First-principles data

| Compound | Symmetry | System | Theory | Remark | Result |
|---|---|---|---|---|---|
| CV2 | P-3m1 | Br substituting for C, 1 in 9 | r²SCAN | - | lattice constant a 2.939 Å; lattice constant c 4.540 Å; mean distance from the doped site to its 6 nearest neighbours 2.282 Å; change in volume per atom 5.289 % |
| Sr2GeO4 | P21/c | - | LDA | doubtful: it includes the strain energy of another functional's geometry | energy of formation -2.9 eV per atom |
| YSc3O6 | Pmn2_1, No. 31 | - | HSE06 | - | energy of formation -3.5 eV per atom |
| B7P4AsSb2 | Cm | neutral Sb vacancy (site 1 of 2), 28-atom cell | r²SCAN | - | net spin moment of the cell 1 μB; largest spin moment on one atom 0.282 μB |
| Ti4Mo | I4/m, No. 87 | (100) slab, 7.2 Å film | PBEsol | - | density of states within about 0.2 eV of the Fermi level 1.437 states/eV per atom |
| Cu4TiTe4 | I-42m, No. 121 | - | PET-OMat-S (machine-learned potential) | - | shear modulus (Hill average) 24.37 GPa; Young's modulus (Hill average) 63.25 GPa; elastic constant C11 75.03 GPa; elastic constant C12 37.32 GPa; elastic constant C13 41.02 GPa; elastic constant C33 81.33 GPa |
| B1 HfC | - | point defect Na_{Hf}, 1 in 16 | rev-vdW-DF2 | doubtful: it includes the strain energy of another functional's geometry | substitution energy 7.2 eV |
| CoPd3Se6 | R-3, No. 148 | point defect Sn_{Pd} (8-fold site), 1 in 12 | r²SCAN | - | lattice constant a 6.366 Å; lattice constant c 17.60 Å; mean distance from the doped site to its 8 nearest neighbours 2.887 Å; change in volume per atom 4.418 % |